First-principles data

amorphous In-Ga oxide (In:Ga = 3:1), O atom (neighbours In at 2.06 Å (which has 4 O), In at 2.09 Å (6 O), Ga at 2.18 Å (5 O), In at 2.22 Å (5 O)), defect-free, quenched sample 2, 1 eV broadening, energy scale calibrated to ZnO's measured peak by r2SCAN with a full core hole (remark: not checked against measurements; a learned potential made the glass) -> cross section at the 1st of 3 maxima in the O K-edge NEXAFS spectrum 0.98 Mb, oxygen K-edge photoabsorption cross section at peak 2 of 3 0.77 Mb, O K-edge XANES peak cross-section (peak 3 of 3) 0.63 Mb